r²SCAN0 run on SrPtO3 (Imma) finished: theoretical direct gap Eg,dir = 2.322 eV
sX-LDA run on InAl2BP4 (R3m) finished: theoretical direct gap Eg,dir = 0.387 eV